Si(100)-(2×1):H with one H on each dimer atom, etch step (*Si)2(*SiH)Si(OH) + H2O(g) + H2O(g) → (*Si)(*SiH)Si(OH)2 + *SiH + H2O(g) (H2O breaking the Si-Si back bond, with a second H2O as the proton's relay), 1.18 nm² supercell by rev-vdW-DF2//r2SCAN+rVV10 (remark: r2SCAN+rVV10 missed its lab check on barriers) => activation barrier (from the adsorbed state) 1.63 eV, transition-state energy (relative to the separated reactants) 0.76 eV, reverse barrier (from the adsorbed products) 1.40 eV
a-SiO2 slab with 4.1 surface OH per nm², reaction O-H* + GaCl3 → O-GaCl2* + HCl, surface cell area 1.45 nm² by optB88-vdW//r2SCAN+rVV10 (remark: r2SCAN+rVV10 missed its lab check on barriers; one patch of a glass that a learned potential made; the adsorbed and transition states count from slightly different forms of the surface; the reference surface relaxed to a lower form; the slab has a lower form) => activation barrier (from the adsorbed state) 0.80 eV